{"formula": "4H-silicon carbide", "case": "substitutional Ru on the C site, 4H polytype, quasi-cubic C site, charge q = 0, defect density 1 × 10²⁰ cm⁻³, orientation-averaged", "xc": "HSE06 (partly with r2SCAN force constants) + T-matrix and Boltzmann transport", "remark": "the same calculation in r2SCAN missed its lab check; from a small supercell, whose images affect the defect strongly; rough, as it relaxed to another structure than r2SCAN's; that move may be an artifact of one k-point", "kL (T = 200 K) [W m-1 K-1]": 214, "kL (T = 400 K) [W m-1 K-1]": 110, "kL (T = 600 K) [W m-1 K-1]": 79.2}